Computed values

r2SCAN molecular dynamics gives the recoil ejection of Mo from the surface of initially clean Mo(110) with 3.6 S atoms added per nm² (kick along the outward normal to the Mo atom, which has 10 Mo-Mo and 1 Mo-S bonds to the surface and lies 1.68 Å below the highest atom, 0.84 nm² cell at 0 K, one trajectory after a recoil of 8.081 eV) a restoring force on Mo at 135.73 fs of 0.90 eV/Å, a restoring force on Mo at 173.95 fs of 0.47 eV/Å and a restoring force on Mo at 216.42 fs of 0.22 eV/Å.